First-principles data

Task: estimate the HSE06 + transition-state theory with a kT/h prefactor result for V_O near the interface of HfO2/SiO2 on Si0.75Ge0.25(001) pseudomorphically strained to Si (2.6 Å into the amorphous SiO2 from interface 1, the upper (001) face of Si0.75Ge0.25 against SiO2, total charge 0, reaction: among the atoms of Si-Si + HF, a step that breaks F-H and forms Hf-O, O-Hf, Si-H and Si-F) (remark: one path at one site in one model; a more direct path may be much lower; the reactants have a lower arrangement; not checked against measurements).
Answer: log10 of the zero-point-corrected forward rate per second (at 125 °C) 5.0 and log10 of the zero-point-corrected forward rate per second (at 400 °C) 8.4

Q: What does r2SCAN + transition-state theory with a kT/h prefactor give for an O vacancy near the interface of SiO2 on the (0001) and (000-1) faces of 4H-SiC (3.5 Å into the amorphous SiO2 from interface 1, the Si face, (0001), of 4H-SiC against SiO2, total charge +1, reaction: Si-H-Si → Si-Si + H on a nearby anion) (remark: one path at one site in one model; not checked against measurements)?
A: The log10 of the zero-point-corrected forward rate per second (at 125 °C) is -18.5 and the log10 of the zero-point-corrected forward rate per second (at 400 °C) is -5.4.

Task: estimate the RPBE + transition-state theory with a kT/h prefactor result for a threefold-coordinated Si atom with one dangling bond and three Si neighbours, near the interface between SiO2 and Si(001) (0.7 Å into the Si from interface 2, total charge 0, reaction: Si-F + H2O → Si-OH + HF) (remark: one path at one site in one model; not checked against measurements).
Answer: log10 of the zero-point-corrected forward rate per second (at 125 °C) 1.1, log10 of the zero-point-corrected forward rate per second (at 400 °C) 6.2, log10 of the zero-point-corrected reverse rate per second (at 125 °C) 3.3 and log10 of the zero-point-corrected reverse rate per second (at 400 °C) 7.4

Task: estimate the HISS + transition-state theory with a kT/h prefactor result for a near-interfacial As-centered dangling bond in Al2O3-on-In0.5Ga0.5As(110) (back-bond atoms: 2 Ga, 1 In) (1.1 Å into the In0.5Ga0.5As from interface 2, the lower (110) face of In0.5Ga0.5As against Al2O3, total charge 0, reaction: As-H → bare As + H in a nearby bond) (remark: one path at one site in one model; the bonds that change differ from those named; not checked against measurements).
Answer: log10 of the zero-point-corrected forward rate per second (at 125 °C) 1.1 and log10 of the zero-point-corrected forward rate per second (at 400 °C) 6.2

Q: What does HSE06 + transition-state theory with a kT/h prefactor give for a threefold-coordinated Si atom (two Si neighbors, one O neighbor, one dangling bond) near the substrate interface in Si(001)/SiO2/HfO2 model 2 (0.5 Å into the Si from interface 1, the upper (001) face of Si against SiO2, total charge -1, reaction: Si-H + H in a bond of the channel → bare Si + H2) (remark: one path at one site in one model; the bonds that change differ from those named; an end point may not be fully relaxed; the reactants have a lower arrangement; this method missed its lab check)?
A: The log10 of the zero-point-corrected forward rate per second (at 125 °C) is -0.6 and the log10 of the zero-point-corrected forward rate per second (at 400 °C) is 5.1.

Task: estimate the HSE06 + transition-state theory with a kT/h prefactor result for a threefold-coordinated Si atom with one dangling bond and three Si neighbours, near the interface between HfO2 and Si(001) (0.6 Å into the Si from interface 1, the upper (001) face of Si against HfO2, total charge 0, reaction: Si-H + NH3 → Si-NH2 + H2) (remark: one path at one site in one model; the bonds that change differ from those named; not checked against measurements).
Answer: log10 of the zero-point-corrected forward rate per second (at 125 °C) 9.9, log10 of the zero-point-corrected forward rate per second (at 400 °C) 11.3, log10 of the zero-point-corrected reverse rate per second (at 125 °C) 5.8 and log10 of the zero-point-corrected reverse rate per second (at 400 °C) 8.9

Task: estimate the r2SCAN + transition-state theory with a kT/h prefactor result for a Ga dangling bond back-bonded to three N atoms near the interface of SiO2 on the polar faces of GaN (0.7 Å into the GaN from interface 1, the Ga face, (0001), of GaN against SiO2, total charge 0, reaction: Ga-H → bare Ga + H on a nearby anion) (remark: one path at one site in one model; more than one step, with one saddle converged; not checked against measurements).
Answer: log10 of the zero-point-corrected forward rate per second (at 125 °C) -16.8, log10 of the zero-point-corrected forward rate per second (at 400 °C) -4.4, log10 of the zero-point-corrected reverse rate per second (at 125 °C) 8.2 and log10 of the zero-point-corrected reverse rate per second (at 400 °C) 10.3

Q: What does RPBE + transition-state theory with a kT/h prefactor give for a regular near-interface Si–Si bond in SiO2/Si0.75Ge0.25(001) (Si0.75Ge0.25 pseudomorphic to Si) (1.5 Å into the Si0.75Ge0.25 from interface 1, total charge 0, reaction: Si-Si + H2 → Si-H + H-Si) (remark: one path at one site in one model; not checked against measurements)?
A: The log10 of the zero-point-corrected forward rate per second (at 125 °C) is 1.4, the log10 of the zero-point-corrected forward rate per second (at 400 °C) is 6.3, the log10 of the zero-point-corrected reverse rate per second (at 125 °C) is -1.2 and the log10 of the zero-point-corrected reverse rate per second (at 400 °C) is 4.8.